Computed values

| crystal | space group | functional | refractive index at long wavelengths | electronic permittivity | refractive index at 589 nm | birefringence at long wavelengths | birefringence at 589 nm | Abbe number |
|---|---|---|---|---|---|---|---|---|
| KCeI4 | C2/m | r²SCAN+rVV10 shifted to the HSE06 gap | 1.79 | 3.22 | 1.83 | 0.058 | 0.066 | 32 |